Gd₂Hf₂O₇ (gadolinium hafnium oxide) in C2/m, at a temperature of 300 K
functional: r2SCAN
lattice thermal conductivity within one 100 nm grain (a): 4.3 W/(m K)
lattice thermal conductivity within one 100 nm grain (b): 3.5 W/(m K)
lattice thermal conductivity within one 100 nm grain (c): 3.8 W/(m K)

Ba₂Bi intermetallic in I4/mmm
functional: r2SCAN
superconducting temperature at other mu star (0.10): 0.12 K
superconducting temperature at other mu star (0.16): 0.00 K

Sr₂VN₃ (strontium vanadium nitride) in Cmce, electron transport
functional: r2SCAN + spin-orbit coupling
Seebeck coefficient at 600 K (doping 1e+18 per cm³): -608 μV/K
Seebeck coefficient at 600 K (doping 1e+19 per cm³): -411 μV/K
Seebeck coefficient at 600 K (doping 1e+20 per cm³): -221 μV/K
Seebeck coefficient at 600 K (doping 1e+21 per cm³): -73 μV/K

Sr₄Nb₂O₉ (strontium niobium oxide) in P6₃/m, electron transport
functional: r2SCAN + spin-orbit coupling
Seebeck coefficient at 300 K (doping 1e+18 per cm³): -613 μV/K
Seebeck coefficient at 300 K (doping 1e+19 per cm³): -416 μV/K
Seebeck coefficient at 300 K (doping 1e+20 per cm³): -232 μV/K
Seebeck coefficient at 300 K (doping 1e+21 per cm³): -106 μV/K

YAgTe₂ (yttrium silver telluride) in P4̄2₁m, positive charge carriers (holes)
functional: r2SCAN + spin-orbit coupling
remark: The undoped crystal's own electrons and holes change the coefficient by 10 μV/K or more up to 10¹⁸ per cm³ at 900 K, and the second set's often at heavier doping and lower temperature too. Those values hang on the gap, and on giving electrons and holes the same relaxation time. r2SCAN usually makes a gap too narrow. HSE06 gives these bands a gap of 1.38 eV
Seebeck coefficient at 900 K (doping 1e+18 per cm³): 610 μV/K
Seebeck coefficient at 900 K (doping 1e+19 per cm³): 431 μV/K
Seebeck coefficient at 900 K (doping 1e+20 per cm³): 245 μV/K
Seebeck coefficient at 900 K (doping 1e+21 per cm³): 113 μV/K

GaCdON in Pca2₁, electron transport
functional: HSE06 + spin-orbit coupling
Seebeck coefficient at 900 K (doping 1e+18 per cm³): -430 μV/K
Seebeck coefficient at 900 K (doping 1e+19 per cm³): -238 μV/K
Seebeck coefficient at 900 K (doping 1e+20 per cm³): -89 μV/K

Bi2Sn2Te5 in P-3m1
functional: r2SCAN+rVV10
calculated band gap: 0.6 eV

C₁₀H₁₆O₁₀Zn in P1̄, positive charge carriers (holes)
functional: HSE06 + spin-orbit coupling
remark: The holes are so heavy that they may hop rather than move in bands, which the calculation assumes
Seebeck coefficient at 600 K (doping 1e+18 per cm³): 724 μV/K
Seebeck coefficient at 600 K (doping 1e+19 per cm³): 526 μV/K
Seebeck coefficient at 600 K (doping 1e+20 per cm³): 327 μV/K
Seebeck coefficient at 600 K (doping 1e+21 per cm³): 124 μV/K

CaSrSeS in R3m, at a temperature of 300 K
functional: r2SCAN+rVV10
frequency below which heat is carried (50%): 69 cm-1
frequency below which heat is carried (90%): 138 cm-1

Sn₇GeO₁₆ in Immm, at a temperature of 300 K
functional: r2SCAN
lattice thermal conductivity: 26 W/(m K)
isotopically pure lattice thermal conductivity: 27 W/(m K)
lattice thermal conductivity in 100 nm grains: 14 W/(m K)
lattice thermal diffusivity: 10 mm²/s
isochoric heat capacity: 2.60 MJ/(m³ K)
heat capacity weighted anharmonic linewidth percent of frequency: 0.86

SmZrF₇ (samarium zirconium fluoride) in P2₁/c
functional: r2SCAN
rms displacement at 298 K (F, a): 0.131 Å
rms displacement at 298 K (F, b): 0.137 Å
rms displacement at 298 K (F, c): 0.132 Å

YbCdGe (ytterbium cadmium germanide) in P6̄2m
functional: r2SCAN + spin-orbit coupling
remark: The undoped crystal's own electrons and holes change the coefficient by 10 μV/K or more up to 10²¹ per cm³ at 300 K, up to 10²¹ at 600 K and up to 10²¹ at 900 K, and the second set's often at heavier doping and lower temperature too. Those values, of which some even have their sign reversed, hang on the overlap, and on giving electrons and holes the same relaxation time. r2SCAN can close a real gap
undoped carriers of each sign (300 K): 2.7e+20 per cm³
undoped carriers of each sign (600 K): 1.1e+21 per cm³
undoped carriers of each sign (900 K): 2.3e+21 per cm³

Nd2SnS5 in Pbam, at 600 K
functional: r2SCAN
median speed (heat carriers along the worst direction): 1.7 km/s
median lifetime (heat carriers along the worst direction): 3.2 ps

SnZnCu₂Te₃Se in Cm
functional: HSE06 + spin-orbit coupling
undoped conductivity over relaxation time (best conducting, 300 K): 0.0059 ×10¹⁸ per Ω m s
undoped conductivity over relaxation time (best conducting, 600 K): 0.24 ×10¹⁸ per Ω m s
undoped conductivity over relaxation time (best conducting, 900 K): 1.1 ×10¹⁸ per Ω m s
undoped conductivity over relaxation time (second, 300 K): 0.0039 ×10¹⁸ per Ω m s
undoped conductivity over relaxation time (second, 600 K): 0.16 ×10¹⁸ per Ω m s
undoped conductivity over relaxation time (second, 900 K): 0.70 ×10¹⁸ per Ω m s

CuBeGaSe₃ (copper beryllium gallium selenide) in Cm, at a temperature of 300 K
functional: r2SCAN
cubic forces at classical thermal displacements percent of harmonic: 19
four phonon percent of heat carrying phonons scattering: 11
tunnelling percent of conductivity: 1

AgCuVO₄ (silver copper vanadium oxide) in Pnma, at a temperature of 300 K
functional: r2SCAN
frequency below which heat is carried in 100 nm grains (50%): 53 cm-1
frequency below which heat is carried in 100 nm grains (90%): 282 cm-1

AgCdInS₃ (silver cadmium indium sulfide) in Cm, electron transport
functional: HSE06 + spin-orbit coupling
highest power factor over relaxation time (300 K): 1.6 ×10¹⁰ W/(m K² s)
highest power factor over relaxation time (600 K): 4.4 ×10¹⁰ W/(m K² s)
highest power factor over relaxation time (900 K): 7.9 ×10¹⁰ W/(m K² s)

TiFe₃Bi₃BaO₁₂ in R3
functional: r2SCAN+U and HSE06
elastic constant (C11): 237 GPa
elastic constant (C12): 100 GPa
elastic constant (C13): 40.2 GPa
elastic constant (C33): 162 GPa
elastic constant (C44): 36.3 GPa
elastic constant (C14): -24.3 GPa

Mn₂VSe₄ (manganese vanadium selenide) in C2/m, at a temperature of 600 K
functional: r2SCAN
remark: metallic, and in good metals electrons carry most of the heat; the lattice part leaves out scattering by electrons, so may be too high
lattice thermal conductivity within one 100 nm grain (a): 1.1 W/(m K)
lattice thermal conductivity within one 100 nm grain (b): 1.2 W/(m K)
lattice thermal conductivity within one 100 nm grain (c): 0.90 W/(m K)

Ca₂MoN₃ (calcium molybdenum nitride) in P1̄, at a temperature of 600 K
functional: r2SCAN
frequency below which heat is carried (50%): 70 cm-1
frequency below which heat is carried (90%): 339 cm-1

Cs₂TiF₆ (cesium titanium fluoride) in Fm3̄m, electron transport
functional: r2SCAN + spin-orbit coupling
remark: The electrons are so heavy that they may hop rather than move in bands, which the calculation assumes
Seebeck coefficient at 300 K (doping 1e+18 per cm³): -834 μV/K
Seebeck coefficient at 300 K (doping 1e+19 per cm³): -636 μV/K
Seebeck coefficient at 300 K (doping 1e+20 per cm³): -437 μV/K
Seebeck coefficient at 300 K (doping 1e+21 per cm³): -238 μV/K

jeremejevite (Al₆B₅O₁₅F₃), at a temperature of 600 K
functional: r2SCAN
cubic forces at classical thermal displacements percent of harmonic: 16
four phonon percent of heat carrying phonons scattering: 5
tunnelling percent of conductivity: 20

Nd₂O₂S in P3̄m1
functional: r2SCAN
electronic permittivity: 4.88
ionic permittivity: 8.66
refractive index: 2.21
birefringence: 0.002
reflectance below the gap: 0.142
electronic polarisability: 12.6 Å³ per formula unit

Ag₂AsPS₄ in P1
functional: r2SCAN+rVV10 and r2SCAN
strongest infrared line: 351 cm-1
strongest infrared line's intensity: 273 km/mol
total infrared intensity: 1490 km/mol
highest polar longitudinal frequency: 499 cm-1